DFT results

When H diffusion away from the bulk at the Al-terminated Al₃Ta(110) surface (the most weakly bound atom of an adsorbed layer of 10.0 H atoms/nm² (7 per cell), with the others left on the surface, from its most stable site 2.15 to 5 Å deep to that up to 2.15 Å deep) is calculated with BEEF-vdW on rescaled rev-vdW-DF2 geometries (remark: not checked against measurements; a lower route may have been missed), the overall energy barrier without zero-point correction is 0.93 eV.